Computed values

[RPBE ΔSCF on r2SCAN+rVV10 geometries] uncovered (111) face of CoSi₂ with a terminal silicon–cobalt–silicon trilayer, surface Co atom (bonded to 7 Si, and to C of the adsorbate; 0.4 Å below the adsorbate-free surface's top heavy atom) beside reacted EtCOOH (split into C3H5O (on Co and Si) and OH (on Si)), 0.91 nm⁻² coverage (remark: its lab check passed, but had no case like this; other products may be lower): Co 2p3/2 BE shift from the substrate signal = 0.37 eV
[RPBE ΔSCF on r2SCAN+rVV10 geometries] bare Co(0001), surface Co atom (bonded to 2 H and 9 Co; 0.1 Å above the adsorbate-free surface's top heavy atom) beside reacted AsH3 (split into As (on Co) and 3 × H (on Co)), coverage 1.19 per nm² (remark: its lab check passed, but had no case like this; other products may be lower; about the mean of a spin-split line): Co 2p3/2 BE shift from the substrate signal = -0.09 eV